DFT results

HISS gives a Si dangling bond (backed by three O) with Al in place of the Si near the interface of SiO2 on Si0.75Ge0.25(001) strained to Si (3.6 Å deep in a-SiO2, measured from interface 2) (remark: one site in one model; a hybrid's energy for a metal is a doubtful reference; not checked against measurements) a passivation reaction energy (negative if exothermic) exchanging atoms with fcc Al and Si (Fermi level at mid-gap of Si0.75Ge0.25) of -2.26 eV.